DFT results

* amorphous In-Ga-Zn oxide (In:Ga:Zn = 2:1:2), In atom (neighbours O at 2.16, 2.22, 2.27 and 2.30 Å; nearest metal In at 3.10 Å; 3.08 Å from the defect) with the most spin in its sphere at an O vacancy holding one H (charge 0; as H on metal; the missing O was bonded to 1 In and 3 Zn; nearest metals Zn at 1.8 Å, Zn at 2.3 Å, Zn at 2.3 Å, In at 3.1 Å and Zn at 3.6 Å): DFT (r2SCAN) (remark: not checked against measurements; a learned potential made the glass; this method's Ga and In couplings were 30 to 70% too small in two measured radicals; the isotropic part lacks core polarization; this form is never the stable one in HSE06) Fermi contact term for ¹¹⁵In 5479 MHz, ¹¹⁵In HFCC (smallest-magnitude principal component) 5392 MHz, ¹¹⁵In A-tensor principal value (middle by absolute value) 5397 MHz, ¹¹⁵In hyperfine coupling tensor principal component (largest in magnitude) 5650 MHz
* W(110), with half a layer of O in threefold hollows (2×1), etch step *W + *OH + HBr(g) → *W-Br + H2O(g) (HBr turning OH into H2O; once the site has reacted with 1 HBr), 1.13 nm² cell: RPBE//r2SCAN+rVV10 (remark: not checked against measurements) adsorption energy before reaction (negative if bound) -0.10 eV
* a-In-Zn-O (cation ratio In:Zn = 5:1), O atom (bonded to 3 In and 1 Zn; 3.16 Å from the defect) at interstitial H (charge +1; as a hydroxyl; nearest metals In at 2.5 Å, In at 2.6 Å, In at 2.7 Å, In at 2.8 Å and In at 3.2 Å): DFT (r2SCAN) (remark: not checked against measurements; a learned potential made the glass; without the cell's charged background, about 0.2 eV higher per unit of positive charge; with the core hole its sign may differ) initial-state O 1s core-level binding energy shift relative to the O average in the defect-free film 0.29 eV, change in the atom's initial-state O 1s binding energy on introducing the defect 0.04 eV
* NH$_2$* dissociation into NH* + H* on ScSi(010) (Sc/Si termination, c < a < b setting): RPBE//rev-vdW-DF2 E$_a$ from the adsorbed reactant 2.02 eV